YAgTe2 (P-421m) was studied in DFT-r2SCAN, where its volume equals 29.9 Å³ per atom.

Within DFT-r2SCAN, SrSb (No. 189) is found to have a volume of 37.7 Å³ per atom.